Calculated properties

dissociation of adsorbed SiH3Cl into adsorbed SiH2Cl and adsorbed H on the Si-terminated (011) surface of IrSi (b < a < c setting) precovered with 10.2 F per nm², slab cell with a surface area of 1.57 nm² / RPBE//rev-vdW-DF2 (remark: the layer has a lower arrangement that the search missed; the saddle has no imaginary mode on a rigid slab; the surface itself rearranges; counts from the reactant's rearranged layer; the top may be too high, as its layer is in a higher form than the reactant's; the search may have missed a lower arrangement of the layer; may include a further rebuilding of the surface; any barrier to entering the layer is left out; DFT didn't follow the whole path) / TS energy vs. gas-phase reactant 0.69 eV
amorphous mixed oxide of indium, gallium and zinc in the atomic proportions 1:2:1, O atom (bonded to 2 Ga and 2 Zn at 1.88 to 2.14 Å), defect-free, melt-quenched sample 5 / r²SCAN with semicore states (remark: such values missed their lab check; a learned potential made the glass; the sign means little, as η is near 1) / C_Q(¹⁷O) 1.79 MHz